Calculated properties

According to GGA-PBEsol, Pb2Sn2TeSSe2 (space group P4/mmm) (+0.75% biaxial strain in the (100) plane) has a volume per atom of 28.3 Å³/atom.
According to PBE+U, RbMnNiF6 (space group Imma) has a volume per atom of 15.7 Å³/atom.
At the optB88-vdW level, TiSeTe (space group P-6m2, #187) shows a volume per atom of 25.8 Å³/atom.
At the GGA-PBE level, K6ZnS4 (space group P63mc) (+0.75% uniaxial strain along [11-20]) shows a volume per atom of 29.8 Å³/atom.
At the GGA-PBE level, Mg3Co11As6P (space group Pm, #6) shows a volume per atom of 13.1 Å³/atom.
According to GGA-PBEsol, NiCu7In4 (space group P-3m1, #164) (P = 8 GPa) has a volume per atom of 13.6 Å³/atom.
At the SevenNet-0 (machine-learned potential) level, LiBiTi2O6 (space group R3, #146) (biaxially strained by +2% in the (0001) plane) shows a volume per atom of 12.2 Å³/atom.
According to PET-OMAD-S (machine-learned potential), Sn3Ge3Si2 (space group P3m1, #156) has a volume per atom of 26.2 Å³/atom.
At the GGA-PBE level, Cu2SbBi (space group P-6m2, #187) shows a volume per atom of 20.9 Å³/atom.
According to PET-OMAD-S (machine-learned potential), GeBi2S2Te2 (space group I-4m2) (at 4 GPa) has a volume per atom of 25.3 Å³/atom.
According to GGA-PBEsol, In3GaP2As2 (space group Cm, #8) (biaxially strained by +3% in the (001) plane) has a volume per atom of 26.2 Å³/atom.
At the PET-OMat-S+D3(BJ) (machine-learned potential) level, SnSi7C8 (space group Cm) (at 9 GPa) shows a volume per atom of 10.5 Å³/atom.
At the PET-OMAD-S (machine-learned potential) level, Y2Sc2GaN5 (space group C2/m, #12) shows a volume per atom of 12.2 Å³/atom.
At the PET-OMat-S (machine-learned potential) level, EuPd2Sn2 (space group P4/nmm, #129) (biaxially strained by +1.5% in the (100) plane) shows a volume per atom of 23.6 Å³/atom.
According to PBE+D3(BJ), Cd2SeTe (space group P3m1, #156) has a volume per atom of 31.7 Å³/atom.
At the PBE+D3(BJ) level, Mg3ZnO4 (space group Pm-3m, #221) shows a volume per atom of 9.5 Å³/atom.